Calculated properties

strontium lanthanum cobalt oxide (Sr3LaCo4O12) (space group Pm) / r2SCAN+U shifted to the HSE06 gap / long-wavelength index of refraction: 2.33 / optical permittivity ε_opt: 5.43 / RI at 589 nm: 2.52 / Δn (long-wavelength limit): 0.277 / Δn(589 nm): 0.343 / direct absorption onset at α = 1 μm⁻¹: 2.27 eV
nickel palladium sulfide (Ni2PdS4) (space group Fd-3m) / DFT (r2SCAN) / plasma energy ħω_p: 3.01 eV / rms Fermi velocity ⟨v_F²⟩^(1/2): 3.50 ×10⁵ m/s / ρλ: 20.3 ×10⁻¹⁶ Ω m² / transport spin polarisation: 31 %
MoMnRh2 intermetallic (space group I4/mmm) / DFT (r2SCAN) / imaginary part of the interband dielectric function at 3 eV: 32 / imaginary part of the interband dielectric function at 5 eV: 8.7
cesium hafnium fluoride (Cs3HfF7) (space group Cm) / DFT (r2SCAN) / atomic volume: 21.2 Å^3/atom
C7H4N2O2Se (space group P21) / r2SCAN+rVV10 / electron effective mass mn* (density of states): 9.2 m_0 / effective density of states for electrons at T = 300 K: 6.9e+20 per cm³ / splitting between the lowest and second-lowest conduction bands: 0.00 eV / mh*: 5.4 m_0 / density-of-states mass md* for holes: 5.2 m_0 / 300 K effective density of valence-band states NV: 3e+20 per cm³
Ca2Y2Pt3 (space group R-3m) / DFT (r2SCAN) / Re(ε) at 633 nm: 0.11 / imaginary permittivity ε″ at 633 nm: 15
Ba6Au5As (space group Immm) / DFT (r2SCAN) / Ba 5d projected DOS at the Fermi level (states/eV per Ba atom): 0.90 / Au 5d projected DOS at the Fermi level (states/eV per Au atom): 0.041 / As 4s projected DOS at the Fermi level (states/eV per As atom): 0.021 / As 4p projected DOS at the Fermi level (states/eV per As atom): 0.25
KMnFeCl6 (space group P312) / hybrid DFT (HSE06) / calculated smallest direct gap: 2.33 eV